First-principles data

## TaNbN₂ (P-6m2, hexagonal)
PBEsol results
mean density of states in a window of roughly ±0.2 eV centred on EF: 0.190 states/eV per atom
⟨vF⟩: 4.610 10⁵ m/s

## Ti2ZrSnO8 (I-4)
WC results
enthalpy of formation: -2.85 eV/atom

## In3PAs2 (Imm2), (100) surface, 6.4 Å film
PET-OMAD-S (machine-learned potential) results
surface energy: 0.60 J m⁻²

## GaAl₂As₃ (P3m1, trigonal), (11-20) surface plane, t_film = 6.0 Å
PBE results
electron affinity: 4.79 eV

## RuNiAl₂ (P4/mmm, tetragonal), (110) surface plane, t_film = 6.3 Å
LDA results
work function Φ: 4.89 eV

## K₆MnCl₈ (Fm-3m, cubic)
r2SCAN results
largest atomic spin magnetic moment: 4.502 μ_B

## CaAl₂Ge₂ (P-3m1, trigonal), (10-11) surface plane, t_film = 13.0 Å
PBE results
mean density of states in a window of roughly ±0.2 eV centred on EF: 0.068 states/eV per atom

## W₂Mo₂Se₅Te₃ (P3m1, trigonal), Nb substituting for Mo (Nb_Mo) (site 1 of 2), 1/6 substitution
PBE+D3(BJ) results
remark: doubtful
cell spin magnetic moment: 0.208 μ_B
largest atomic spin magnetic moment: 0.038 μ_B

## CoAuC₂Se₂ (Pc, monoclinic)
PBE results
minimum optical phonon frequency ω_min at the Γ point (imaginary modes negative): 94.89 cm⁻¹

## Li₄SiGeO₆ (Cm, monoclinic), (010) surface plane, t_film = 9.5 Å
PBEsol results
surface energy: 0.60 J m⁻²

## IrCu₅ (C2/m, monoclinic)
r2SCAN results
enthalpy of formation: 0.05 eV/atom

## NbW₂ (I4/mmm, tetragonal), (100) surface plane, t_film = 6.4 Å
PET-MAD-S 1.6 (machine-learned potential) results
surface energy: 3.52 J m⁻²